DFT results

- bare TiN(100) vs. amorphous SiO2 (4.1 OH nm⁻²), initial uptake of (1-ethyl-1,4-cyclohexadiene)(ethylbenzene)ruthenium after the inhibitor butylphosphonic acid (100 Pa; a full layer wherever it stays), at 10 Pa precursor: transition-state theory on optB88-vdW//r2SCAN+rVV10 (no better than guessing on published processes) (remark: r2SCAN+rVV10 missed its lab check on sticking probabilities; first steps on ideal surfaces, not a film's selectivity; one patch of a glass that a learned potential made; the reference surface relaxed to a lower form; the slab has a lower form; this approach missed its lab check on selectivity; uptake on SiO2 may be too low; uptake on TiN(100) may be too low) log10 of the uptake rate ratio, TiN(100) versus SiO2, 150 °C -73.7, log10 of the uptake rate ratio, TiN(100) versus SiO2, 250 °C -60.7, log10 of the uptake rate ratio, TiN(100) versus SiO2, 350 °C -51.8